First-principles data

With r²SCAN+U, we obtain for KMnGeF5 in C2/c a m*_DOS (electrons) of 6.7 m_0, an effective density of states at the conduction band edge at room temperature of 4.4e+20 cm^-3, an energy offset of the next same-spin conduction band of 0.66 eV, an effective mass of a hole (m*h) of 7.8 m_0, a valence-band density-of-states effective mass of 7.4 m_0 and a valence band effective density of states Nv at room temperature of 5e+20 cm^-3.